Crystal & Symmetry & Case & Method & Remark & Result \\
\hline
rutile TiO2 & P42/mnm & Os_Ti center, charge +3, spin 1/2, about D2h symmetry, nucleus: O with 3 Ti at 1.93 to 2.00 Å, 3.5 Å from the atom with the most spin, mean of 4 alike & hybrid DFT (HSE06) & the sign means little, as η is near 1 & ¹⁷O quadrupole coupling constant 1.52 MHz; EFG asymmetry (Vxx − Vyy)/Vzz 0.96 \\
polar Pca2₁ Hf0.5Zr0.5O2 containing Sr on 6.25% of cation sites together with compensating O-site vacancies on 3.12% of O sites & - & coherent with the (111) plane of the polar phase at +2% biaxial strain, in its own most stable orientation, one SQS supercell (Hf15Zr15Sr2O62) & DFT (PBEsol) & not checked against measurements; the best-oriented polar phase is strongly distorted & ΔE relative to the polar Pca2_1 film 0.0 meV per formula unit \\